Relaxed structures from a DFT study of Co(CH3N(CH2)CH2CH2N(CH3)CH3) adsorbed on Co/Si-terminated CoSi2(110)

They can include metastable forms and reference structures, such as a clean host or a free molecule. Learned potentials proposed many of the starting structures, and made any amorphous part.

A slab (C6Co31H15N2Si60), relaxed in rev-vdW-DF2 with the first 54 atoms held:
114
Lattice="11.3475 0 0 -3.7825 10.6985 0 0 0 25" pbc="T T F"
Co 0 0 6
Si 6.935 0.446 6
Si 9.456 1.337 6
Co 5.043 1.783 6
Si 0.63 2.229 6
Si 3.152 3.12 6
Co -1.261 3.566 6
Si 5.674 4.012 6
Si 8.195 4.904 6
Co 3.783 5.349 6
Si -0.63 5.795 6
Si 1.891 6.687 6
Co -2.522 7.132 6
Si 4.413 7.578 6
Si 6.935 8.47 6
Co 2.522 8.915 6
Si -1.891 9.361 6
Si 0.63 10.253 6
Si 1.261 0.446 7.891
Co 8.195 0.892 7.891
Si 3.783 1.337 7.891
Si 6.304 2.229 7.891
Co 1.891 2.675 7.891
Si 8.826 3.12 7.891
Si 0 4.012 7.891
Co 6.935 4.458 7.891
Si 2.522 4.904 7.891
Si 5.043 5.795 7.891
Co 0.63 6.241 7.891
Si 7.565 6.687 7.891
Si -1.261 7.578 7.891
Co 5.674 8.024 7.891
Si 1.261 8.47 7.891
Si 3.782 9.361 7.891
Co -0.63 9.807 7.891
Si 6.304 10.253 7.891
Co 0 0 9.783
Si 6.935 0.446 9.783
Si 9.456 1.337 9.783
Co 5.043 1.783 9.783
Si 0.63 2.229 9.783
Si 3.152 3.12 9.783
Co -1.261 3.566 9.783
Si 5.674 4.012 9.783
Si 8.195 4.904 9.783
Co 3.783 5.349 9.783
Si -0.63 5.795 9.783
Si 1.891 6.687 9.783
Co -2.522 7.132 9.783
Si 4.413 7.578 9.783
Si 6.935 8.47 9.783
Co 2.522 8.915 9.783
Si -1.891 9.361 9.783
Si 0.63 10.253 9.783
Co 1.908 2.703 11.623
Co 0.655 6.239 11.612
Si 7.61 6.709 11.626
Co -0.622 9.795 11.605
Si 1.262 0.461 11.694
Co 8.181 0.866 11.682
Si 3.78 1.34 11.683
Si 6.294 2.212 11.674
Si 8.822 3.114 11.682
Si -0.009 4.011 11.7
Co 6.905 4.493 11.699
Si 4.96 5.776 11.674
Si -1.247 7.566 11.697
Co 5.673 7.982 11.695
Si 3.733 9.349 11.733
Si 6.319 10.242 11.689
Si 2.56 4.916 11.761
Si 1.295 8.477 11.756
Si 6.88 0.43 13.53
Si 9.482 1.346 13.524
Si 5.594 3.916 13.46
Si 8.292 4.906 13.534
Si 1.785 6.611 13.546
Co 8.804 7.128 13.535
Si 4.363 7.666 13.485
Si -1.848 9.379 13.544
Si 0.549 10.256 13.521
Co 0.001 0.014 13.566
Co 5.015 1.768 13.562
Si 0.693 2.251 13.564
Si 3.071 3.113 13.596
Co -1.256 3.552 13.565
Si -0.58 5.821 13.581
Co 6.266 6.199 13.65
Si 6.982 8.517 13.595
Co 3.812 5.425 13.75
Co 2.474 8.866 13.799
C 5.918 5.756 15.591
N 4.437 5.741 15.841
H 4.572 7.823 15.85
H 6.325 4.781 15.895
H 0.17 8.06 15.953
H 2.016 6.579 16.09
N 2.199 8.672 16.082
H 6.405 6.527 16.21
H 0.412 9.815 16.171
H 4.352 3.683 16.304
H 6.35 0.019 16.437
C 4.1 7.042 16.47
C 0.775 8.822 16.464
H 4.022 9.701 16.488
C 2.615 7.341 16.616
C 4.046 4.64 16.746
C 2.96 9.745 16.76
H 2.954 4.628 16.869
H 4.603 7.075 17.456
H 0.665 8.708 17.56
H 4.532 4.76 17.733
H 2.327 7.306 17.686
H 2.854 9.656 17.86

A slab (C6Co31H15N2Si60), relaxed in rev-vdW-DF2 with the first 54 atoms held:
114
Lattice="11.3475 0 0 -3.7825 10.6985 0 0 0 25" pbc="T T F"
Co 0 0 6
Si 6.935 0.446 6
Si 9.456 1.337 6
Co 5.043 1.783 6
Si 0.63 2.229 6
Si 3.152 3.12 6
Co -1.261 3.566 6
Si 5.674 4.012 6
Si 8.195 4.904 6
Co 3.783 5.349 6
Si -0.63 5.795 6
Si 1.891 6.687 6
Co -2.522 7.132 6
Si 4.413 7.578 6
Si 6.935 8.47 6
Co 2.522 8.915 6
Si -1.891 9.361 6
Si 0.63 10.253 6
Si 1.261 0.446 7.891
Co 8.195 0.892 7.891
Si 3.783 1.337 7.891
Si 6.304 2.229 7.891
Co 1.891 2.675 7.891
Si 8.826 3.12 7.891
Si 0 4.012 7.891
Co 6.935 4.458 7.891
Si 2.522 4.904 7.891
Si 5.043 5.795 7.891
Co 0.63 6.241 7.891
Si 7.565 6.687 7.891
Si -1.261 7.578 7.891
Co 5.674 8.024 7.891
Si 1.261 8.47 7.891
Si 3.782 9.361 7.891
Co -0.63 9.807 7.891
Si 6.304 10.253 7.891
Co 0 0 9.783
Si 6.935 0.446 9.783
Si 9.456 1.337 9.783
Co 5.043 1.783 9.783
Si 0.63 2.229 9.783
Si 3.152 3.12 9.783
Co -1.261 3.566 9.783
Si 5.674 4.012 9.783
Si 8.195 4.904 9.783
Co 3.783 5.349 9.783
Si -0.63 5.795 9.783
Si 1.891 6.687 9.783
Co -2.522 7.132 9.783
Si 4.413 7.578 9.783
Si 6.935 8.47 9.783
Co 2.522 8.915 9.783
Si -1.891 9.361 9.783
Si 0.63 10.253 9.783
Co 8.2 0.893 11.624
Co 1.893 2.654 11.642
Co 5.674 8.029 11.591
Si 1.307 8.492 11.617
Si 1.253 0.426 11.702
Si 3.788 1.324 11.683
Si 6.31 2.219 11.669
Si 8.843 3.098 11.681
Si 0.011 4.019 11.671
Co 6.97 4.482 11.735
Si 2.498 4.897 11.667
Si 5.035 5.819 11.671
Co 0.555 6.313 11.73
Si -1.384 7.587 11.711
Si 3.797 9.364 11.673
Co -0.613 9.74 11.721
Si 6.317 10.271 11.688
Si 7.577 6.715 11.77
Si 5.552 3.95 13.384
Si 6.971 0.472 13.522
Si 9.44 1.341 13.544
Si 0.628 2.211 13.537
Co -1.228 3.554 13.526
Co 3.773 5.34 13.524
Si -0.754 5.76 13.514
Si 2.019 6.71 13.459
Si 6.793 8.513 13.497
Co 2.522 8.935 13.499
Si 0.68 10.301 13.532
Co 5.038 1.774 13.558
Si 3.131 3.115 13.551
Si 8.226 4.886 13.613
Si 4.453 7.604 13.566
Si -1.887 9.453 13.602
Co 7.564 10.689 13.596
Co 8.765 7.29 13.71
Co 0.065 7.963 13.789
C 7.623 5.397 15.396
H 6.538 5.573 15.352
N 8.275 6.709 15.723
H -1.241 5.732 15.998
H 6.387 7.63 16.009
H 0.771 5.772 16.124
N 0.277 7.857 16.058
H 1.914 9.208 16.09
H 7.813 4.645 16.187
H 2.152 6.884 16.194
H 0.314 9.972 16.291
H -1.624 8.651 16.377
C -1.84 6.494 16.516
C 1.119 6.731 16.53
C 7.341 7.521 16.54
C 0.923 9.097 16.554
C -1.048 7.785 16.732
H 7.746 8.527 16.712
H -2.128 6.06 17.495
H 7.164 7.02 17.511
H 1.106 6.691 17.637
H 1.037 9.046 17.654
H -0.874 7.925 17.818

A slab (C6Co31H15N2Si60), relaxed in rev-vdW-DF2 with the first 54 atoms held:
114
Lattice="11.3475 0 0 -3.7825 10.6985 0 0 0 25" pbc="T T F"
Co 0 0 6
Si 6.935 0.446 6
Si 9.456 1.337 6
Co 5.043 1.783 6
Si 0.63 2.229 6
Si 3.152 3.12 6
Co -1.261 3.566 6
Si 5.674 4.012 6
Si 8.195 4.904 6
Co 3.783 5.349 6
Si -0.63 5.795 6
Si 1.891 6.687 6
Co -2.522 7.132 6
Si 4.413 7.578 6
Si 6.935 8.47 6
Co 2.522 8.915 6
Si -1.891 9.361 6
Si 0.63 10.253 6
Si 1.261 0.446 7.891
Co 8.195 0.892 7.891
Si 3.783 1.337 7.891
Si 6.304 2.229 7.891
Co 1.891 2.675 7.891
Si 8.826 3.12 7.891
Si 0 4.012 7.891
Co 6.935 4.458 7.891
Si 2.522 4.904 7.891
Si 5.043 5.795 7.891
Co 0.63 6.241 7.891
Si 7.565 6.687 7.891
Si -1.261 7.578 7.891
Co 5.674 8.024 7.891
Si 1.261 8.47 7.891
Si 3.782 9.361 7.891
Co -0.63 9.807 7.891
Si 6.304 10.253 7.891
Co 0 0 9.783
Si 6.935 0.446 9.783
Si 9.456 1.337 9.783
Co 5.043 1.783 9.783
Si 0.63 2.229 9.783
Si 3.152 3.12 9.783
Co -1.261 3.566 9.783
Si 5.674 4.012 9.783
Si 8.195 4.904 9.783
Co 3.783 5.349 9.783
Si -0.63 5.795 9.783
Si 1.891 6.687 9.783
Co -2.522 7.132 9.783
Si 4.413 7.578 9.783
Si 6.935 8.47 9.783
Co 2.522 8.915 9.783
Si -1.891 9.361 9.783
Si 0.63 10.253 9.783
Si 6.263 2.214 11.638
Co 1.869 2.71 11.604
Co 0.599 6.212 11.579
Co 5.708 8.025 11.615
Co -0.613 9.808 11.616
Si 1.277 0.454 11.682
Si 3.737 1.341 11.662
Si 8.893 3.153 11.707
Co 6.965 4.403 11.721
Si 2.517 4.927 11.689
Si 5.05 5.808 11.691
Si 7.578 6.677 11.695
Si -1.281 7.594 11.685
Si 1.241 8.432 11.66
Si 3.8 9.339 11.705
Si 6.33 10.252 11.698
Co 8.164 0.916 11.798
Si -0.048 3.993 11.761
Si 9.612 1.395 13.444
Co 4.999 1.781 13.456
Si 5.503 4.055 13.534
Si -0.639 5.834 13.473
Co 2.542 8.608 13.495
Co 0.061 0.036 13.565
Si 6.758 0.232 13.593
Si 0.749 2.277 13.558
Si 3.107 3.187 13.573
Si 8.168 4.986 13.619
Co 3.708 5.522 13.567
Si 1.632 6.528 13.649
Co 8.813 7.158 13.564
Si 4.626 7.644 13.617
Si 6.941 8.51 13.568
Si -1.802 9.384 13.567
Si 0.629 10.142 13.578
Co 7.5 2.767 13.713
Co -1.261 3.602 13.762
C 7.355 0.412 15.405
H 4.568 10.651 15.512
N 7.446 1.89 15.684
H 5.335 2.008 15.84
H 9.474 1.602 16.073
H 2.899 10.617 16.128
N -1.097 3.989 16.175
H 0.053 5.771 16.176
H -1.713 6.022 16.174
H 0.973 3.621 16.298
C 6.226 2.308 16.415
H 8.189 4.221 16.401
H -0.02 2.164 16.462
H 6.2 3.398 16.536
C 8.629 2.108 16.558
C -0.899 5.398 16.571
C 0.042 3.227 16.727
C 8.977 3.566 16.803
H 6.195 1.814 17.405
H 8.44 1.583 17.514
H -0.889 5.479 17.676
H 0.075 3.329 17.831
H 9.044 3.76 17.894

A slab (C6Co31H15N2Si60), relaxed in rev-vdW-DF2 with the first 54 atoms held:
114
Lattice="11.3475 0 0 -3.7825 10.6985 0 0 0 25" pbc="T T F"
Co 0 0 6
Si 6.935 0.446 6
Si 9.456 1.337 6
Co 5.043 1.783 6
Si 0.63 2.229 6
Si 3.152 3.12 6
Co -1.261 3.566 6
Si 5.674 4.012 6
Si 8.195 4.904 6
Co 3.783 5.349 6
Si -0.63 5.795 6
Si 1.891 6.687 6
Co -2.522 7.132 6
Si 4.413 7.578 6
Si 6.935 8.47 6
Co 2.522 8.915 6
Si -1.891 9.361 6
Si 0.63 10.253 6
Si 1.261 0.446 7.891
Co 8.195 0.892 7.891
Si 3.783 1.337 7.891
Si 6.304 2.229 7.891
Co 1.891 2.675 7.891
Si 8.826 3.12 7.891
Si 0 4.012 7.891
Co 6.935 4.458 7.891
Si 2.522 4.904 7.891
Si 5.043 5.795 7.891
Co 0.63 6.241 7.891
Si 7.565 6.687 7.891
Si -1.261 7.578 7.891
Co 5.674 8.024 7.891
Si 1.261 8.47 7.891
Si 3.782 9.361 7.891
Co -0.63 9.807 7.891
Si 6.304 10.253 7.891
Co 0 0 9.783
Si 6.935 0.446 9.783
Si 9.456 1.337 9.783
Co 5.043 1.783 9.783
Si 0.63 2.229 9.783
Si 3.152 3.12 9.783
Co -1.261 3.566 9.783
Si 5.674 4.012 9.783
Si 8.195 4.904 9.783
Co 3.783 5.349 9.783
Si -0.63 5.795 9.783
Si 1.891 6.687 9.783
Co -2.522 7.132 9.783
Si 4.413 7.578 9.783
Si 6.935 8.47 9.783
Co 2.522 8.915 9.783
Si -1.891 9.361 9.783
Si 0.63 10.253 9.783
Co 8.196 0.9 11.62
Co 1.904 2.656 11.641
Si -1.303 7.579 11.61
Co 5.669 8.041 11.621
Si 1.306 8.492 11.622
Si 1.258 0.432 11.699
Si 3.784 1.32 11.677
Si 6.305 2.217 11.677
Si 8.844 3.112 11.682
Si 0.015 4.003 11.665
Si 2.512 4.889 11.672
Si 5.038 5.825 11.672
Si 7.55 6.711 11.684
Si 3.79 9.376 11.685
Co -0.607 9.763 11.693
Si 6.319 10.269 11.709
Co 6.975 4.475 11.76
Co 0.577 6.254 11.767
Si 5.531 3.972 13.375
Si 2.019 6.732 13.441
Si 6.959 0.47 13.523
Si 9.423 1.335 13.534
Co 5.014 1.779 13.549
Si 0.655 2.226 13.541
Co -1.215 3.533 13.513
Co 3.772 5.359 13.545
Co -2.509 7.193 13.491
Si 4.459 7.611 13.549
Si 6.907 8.469 13.54
Co 2.523 8.936 13.52
Co -0.007 0.024 13.601
Si 3.12 3.122 13.562
Si 8.281 4.941 13.625
Co 0.004 8.05 13.643
Si -1.953 9.412 13.565
Si 0.661 10.301 13.579
Si -0.703 5.76 13.795
C 0.104 7.616 15.593
H 7.95 2.545 15.797
H 6.273 3.143 15.808
N -0.333 6.175 15.774
N 7.763 4.649 15.934
H 1.642 5.45 15.905
H 5.807 5.425 15.97
H -2.283 6.859 15.975
H 1.114 7.727 16.011
H 7.067 6.656 16.11
C 7.272 3.29 16.237
H 9.726 4.008 16.165
H -0.577 8.264 16.16
H 0.408 4.296 16.439
C 6.785 5.641 16.42
C 0.695 5.357 16.453
C -1.623 6.157 16.513
C 9.076 4.778 16.614
H 7.221 3.144 17.333
H 6.704 5.591 17.522
H 0.827 5.709 17.49
H -1.433 6.577 17.516
H 8.93 4.511 17.678

A slab (C6Co31H15N2Si60), relaxed in rev-vdW-DF2 with the first 54 atoms held:
114
Lattice="11.3475 0 0 -3.7825 10.6985 0 0 0 25" pbc="T T F"
Co 0 0 6
Si 6.935 0.446 6
Si 9.456 1.337 6
Co 5.043 1.783 6
Si 0.63 2.229 6
Si 3.152 3.12 6
Co -1.261 3.566 6
Si 5.674 4.012 6
Si 8.195 4.904 6
Co 3.783 5.349 6
Si -0.63 5.795 6
Si 1.891 6.687 6
Co -2.522 7.132 6
Si 4.413 7.578 6
Si 6.935 8.47 6
Co 2.522 8.915 6
Si -1.891 9.361 6
Si 0.63 10.253 6
Si 1.261 0.446 7.891
Co 8.195 0.892 7.891
Si 3.783 1.337 7.891
Si 6.304 2.229 7.891
Co 1.891 2.675 7.891
Si 8.826 3.12 7.891
Si 0 4.012 7.891
Co 6.935 4.458 7.891
Si 2.522 4.904 7.891
Si 5.043 5.795 7.891
Co 0.63 6.241 7.891
Si 7.565 6.687 7.891
Si -1.261 7.578 7.891
Co 5.674 8.024 7.891
Si 1.261 8.47 7.891
Si 3.782 9.361 7.891
Co -0.63 9.807 7.891
Si 6.304 10.253 7.891
Co 0 0 9.783
Si 6.935 0.446 9.783
Si 9.456 1.337 9.783
Co 5.043 1.783 9.783
Si 0.63 2.229 9.783
Si 3.152 3.12 9.783
Co -1.261 3.566 9.783
Si 5.674 4.012 9.783
Si 8.195 4.904 9.783
Co 3.783 5.349 9.783
Si -0.63 5.795 9.783
Si 1.891 6.687 9.783
Co -2.522 7.132 9.783
Si 4.413 7.578 9.783
Si 6.935 8.47 9.783
Co 2.522 8.915 9.783
Si -1.891 9.361 9.783
Si 0.63 10.253 9.783
Co 8.185 0.898 11.624
Co 1.891 2.66 11.647
Co 6.95 4.455 11.616
Si -1.298 7.598 11.61
Co 5.664 8.02 11.606
Si 1.328 8.469 11.638
Si 1.268 0.431 11.673
Si 3.826 1.377 11.734
Si 8.835 3.121 11.701
Si -0.001 4.008 11.686
Si 2.518 4.912 11.688
Si 5.04 5.787 11.69
Co 0.615 6.281 11.7
Si 7.555 6.694 11.686
Si 3.792 9.367 11.69
Co -0.593 9.795 11.737
Si 6.312 10.247 11.694
Si 6.273 2.228 11.79
Si 0.791 10.345 13.423
Si 3.112 3.132 13.49
Si -0.743 5.737 13.514
Co -2.539 7.292 13.504
Co 2.529 8.924 13.534
Si 7.053 0.47 13.589
Si 9.474 1.278 13.56
Si 0.593 2.177 13.556
Co 10.08 3.552 13.559
Si 5.794 4.092 13.559
Si 8.156 4.977 13.588
Co 3.807 5.315 13.559
Si 1.995 6.681 13.571
Si 4.463 7.586 13.572
Si 6.783 8.415 13.589
Co -3.698 10.594 13.56
Co -0.037 7.921 13.66
Co 5.035 1.851 13.805
Si -1.686 9.566 13.905
C -0.474 8.071 15.623
H 2.747 1.365 15.849
H 0.937 10.088 15.773
N -1.033 9.448 15.903
H -1.22 7.339 15.958
N 4.761 1.919 16.095
H 3.551 3.667 16.148
H 0.447 7.923 16.209
H 5.302 3.96 16.295
H 6.307 0.476 16.425
H -2.96 8.78 16.445
C 0.076 10.285 16.428
C 3.587 1.085 16.504
H 6.809 2.171 16.508
C 4.485 3.288 16.586
C 6.003 1.472 16.768
C -2.178 9.443 16.838
H -2.593 10.459 16.912
H 0.338 9.879 17.423
H 3.311 1.361 17.541
H 4.392 3.278 17.689
H -1.854 9.089 17.831
H 5.867 1.462 17.868
